DFT results

According to r2SCAN, Ga substituting for Cu in MnPtCu2 [I4/mmm] (6.25% Ga) has a cell parameter a of 3.750 Å, a unit cell dimension c of 7.568 Å, a ⟨dNN⟩ (dopant site, 12-fold coordination) of 2.682 Å and a lattice volume change on a per-atom basis of 0.493 %.
At the r2SCAN level, Li replacing Ag (14-fold site) in La₄PdAg₃ [P4/mmm] (substitution level 1/12) shows a cell parameter a of 3.770 Å, a unit cell dimension c of 15.20 Å, a ⟨dNN⟩ (dopant site, 14-fold coordination) of 3.502 Å and a lattice volume change on a per-atom basis of 0.238 %.
At the HSE06 level, S replacing O (site 1 of 2) in Ca₅VO₆ [C2/m] (substitution level 1/24) (remark: not the ground state) shows a cell parameter a of 5.819 Å, a b of 10.08 Å, a unit cell dimension c of 5.811 Å, a ⟨dNN⟩ (dopant site, 6-fold coordination) of 2.548 Å and a lattice volume change on a per-atom basis of 2.662 %.
According to r2SCAN, Zr₄TiN₅ [R-3m] has a cell parameter a of 3.204 Å and a unit cell dimension c of 39.08 Å.